DFT results

(010)-oriented FeBi2HfO6 surface (P21/c), film thickness 6.0 Å / r2SCAN+rVV10 (remark: doubtful: it includes the strain energy of another functional's geometry) / surface energy 0.9 J/m²